With r2SCAN, we obtain for BaCa2GaO4F (space group I4/mcm) ((001) in-plane biaxial strain of -3%) a theoretical band gap of 5.15 eV.

Calculations on CsRuO3 (space group R-3m) with LDA yield a theoretical band gap of 0.00 eV.

With HSE06+D3(BJ), we obtain for C6H14As4O4Te2 (space group P-1) a theoretical band gap of 1.27 eV.

Calculations on Ba5SnS6 (space group C2/m) with AK13 yield a theoretical band gap of 3.47 eV.

With AM05, we obtain for SnGePb4 (space group Cm) a theoretical band gap of 0.00 eV.

With MGGAC, we obtain for TiNi6Al (space group Pmm2) a theoretical band gap of 0.00 eV.

Calculations on barium zincate (space group P3121) ((10-10) in-plane biaxial strain of -0.8%) with r2SCAN yield a theoretical band gap of 2.89 eV.

Calculations on Hf2ZrSn2Se10 (space group P-3m1) ((0001) in-plane biaxial strain of +1%) with HSE06+D3 yield a theoretical band gap of 1.20 eV.